* Cs1 Ge1 O5 Pa1 (C2/c, No. 15): r2SCAN main component V_zz of the EFG tensor at Ge 2.28 ×10²¹ V/m², EFG asymmetry (Ge) 0.61, unsigned quadrupole coupling constant (QCC) of Ge 10.8 MHz, highest Ge NQR frequency 1.74 MHz
* Ag8 Ca3 Zn1 (R3m, No. 160): r2SCAN main component V_zz of the EFG tensor at Zn -0.41 ×10²¹ V/m², EFG asymmetry (Zn) 0.00, unsigned quadrupole coupling constant (QCC) of Zn 1.22 MHz, highest Zn NQR frequency 0.365 MHz